PET-OMat-S (machine-learned potential) gives cubic Pt7Ti4Ge6 (space group Im-3m) (under 2.5 GPa pressure) a mean atomic volume of 16.0 A^3/atom.
MS-B86bl predicts that Ta4AuHgC2 (space group P-6m2) has a mean atomic volume of 15.0 A^3/atom.
rev-vdW-DF2 predicts that monoclinic ordered In0.75Ga0.25Se0.75S0.25 (space group Cm) has a mean atomic volume of 27.8 A^3/atom.
optPBE-vdW gives trigonal ordered Ti0.8Zr0.2Se2 (space group P-3m1) a mean atomic volume of 23.6 A^3/atom.